Simulation summary

* ordered Ta0.6Nb0.4C (Immm, no. 71), +1.5% biaxial strain parallel to (010): optB88-vdW electronic density of states near the Fermi level (within about 0.2 eV) 0.353 states/eV per atom
* Rb6GaBAs4 (C2, no. 5): HSE06 heat of formation -0.42 eV per atom
* HgMg2S3 (P3m1, no. 156): vdW-DF calculated E_gap 1.29 eV
* IrPd3 (Pm-3m, no. 221): HSE12 (remark: doubtful) mean magnitude of the group velocity on the Fermi surface 6.634 10⁵ m/s